{"formula": "C₃Si", "sg": "Pmma", "xc": "r2SCAN", "crystallographic density Dx [g/cm³]": 3.317, "⟨dNN⟩ [Å]": 1.694, "a [Å]": 2.805, "length of lattice vector b [Å]": 2.817, "c lattice constant [Å]": 8.124, "average distance from the C site to its 4 nearest neighbors [Å]": 1.709}
{"formula": "BiMnLi", "sg": "P4/nmm", "xc": "PBEsol", "remark": "not the ground state", "crystallographic density Dx [g/cm³]": 6.543, "⟨dNN⟩ [Å]": 2.806, "a [Å]": 4.516, "c lattice constant [Å]": 6.742, "average distance from the Bi site to its 8 nearest neighbors [Å]": 2.818}
{"formula": "SrRu2Se6", "sg": "P-31m", "xc": "r2SCAN", "crystallographic density Dx [g/cm³]": 6.169, "⟨dNN⟩ [Å]": 2.560, "a [Å]": 6.913, "c lattice constant [Å]": 4.966, "average distance from the Se site to its 2 nearest neighbors [Å]": 2.508}
{"formula": "Sn₄AuPt₃Sr₂", "sg": "P4̄m2", "xc": "r2SCAN", "crystallographic density Dx [g/cm³]": 10.07, "⟨dNN⟩ [Å]": 2.850, "a [Å]": 4.696, "c lattice constant [Å]": 10.71, "average distance from the Au site to its 4 nearest neighbors [Å]": 2.724}